Calculated properties

GGA-PBE predicts that Ga2SbP (P-4m2) has a volume of 25 Å3/atom.